DFT results

Crystal	Space group	Case	Method	Remark	ΔEf [eV]
Zn7SSe6	Imm2	neutral Zn interstitial, 28-atom cell, from the pure elements	SOGGA	-	2.77
ZrPtSi	P63mc	neutral Pt vacancy, 36-atom cell, from the pure elements	TM	doubtful: it includes the strain energy of another functional's geometry	2.69
ordered Sc₀.₃₇₅In₀.₃₇₅Ga₀.₂₅N	Cm	Va_N⁰ center (site 5 of 8), 48-atom cell, from the pure elements	DFT (r2SCAN)	-	2.74
ZnCr₂SnO₆	R3	Va_O⁰ center (site 1 of 2), 40-atom cell, from the pure elements	DFT (PBEsol)	-	3.81
PdMoP₂	P6₃/mmc	P_Pd⁰ center, 32-atom cell, from the pure elements	SevenNet-0 (machine-learned potential)	-	0.87
InAl₂Sb₃	Pm	Va_Al⁰ center (site 3 of 4), 24-atom cell, from the pure elements	DFT (r2SCAN)	doubtful	2.67
Au₈Cu₃	C2/m	Va_Cu⁰ center (next to 12 Au), 33-atom cell, Cu-rich	hybrid DFT (HSE06)	doubtful: it includes the strain energy of another functional's geometry	0.68
PbSnSSe	Pm	neutral Pb-on-Sn antisite (next to 3 Se), 32-atom cell, from the pure elements	r²SCAN+rVV10	-	-0.23